DFT results

## In3Ga2AlN6 (space group Cm, no. 8)
SevenNet-0 (machine-learned potential) results
enthalpy of formation: -0.31 eV/atom